DFT results

With r²SCAN+rVV10, we obtain for yttrium monocarbide (No. 14) a magnetic moment of 0.00 μB per atom.
With r²SCAN, we obtain for Li2Fe3N3 (No. 1) a density of 4.64 g/cm³, an energy above competing phases of 97 meV/atom and a cohesive energy of 4.19 eV/atom.